Within HSE06+D3, C4H9N5 (space group C2/c) is found to have a theoretical band gap of 7.0 eV.